Calculated properties

- reaction Ru(tmm)(CO)3* → Ru(CH2C(CH)CH2)(CO)3* + H* on Ru(10-15) precovered with 11.8 H per nm², 1.69 nm² cell, tmm: trimethylenemethane: harmonic transition-state theory on r2SCAN+rVV10//rev-vdW-DF2 (remark: the same calculation in rev-vdW-DF2 missed its lab check on clean surfaces' barriers; may be too fast, as any rise to the separated fragments isn't counted) log10(reaction probability per collision from the gas) at 300 °C, site blocking by the layer ignored 0.0
- surface reaction HCOOH(ads) → HCO(ads) + OH(ads) on PF3-covered Mo(110) (3.6 PF3 per nm²), in-plane cell area 1.12 nm²: harmonic transition-state theory on optB88-vdW//rev-vdW-DF2 (remark: the same calculation in rev-vdW-DF2 missed its lab check on clean surfaces' barriers; any barrier to entering the layer is left out) log10(reaction probability per collision from the gas) at 300 °C, site blocking by the layer ignored 0.0
- dissociation of adsorbed O2 into 2 adsorbed O on Ir(211) precovered with 1.6 MeCp per nm², in-plane cell area 1.82 nm²: harmonic transition-state theory on optB88-vdW//rev-vdW-DF2 (remark: the same calculation in rev-vdW-DF2 missed its lab check on clean surfaces' barriers; any barrier to entering the layer is left out; no saddle was found on the path) log10(reaction probability per collision from the gas) at 300 °C, site blocking by the layer ignored 0.0